First-principles data

With DFT (PBEsol), we obtain for Tl₂In₂BrCl₅ [No. 1] a bulk elastic modulus of 18 GPa.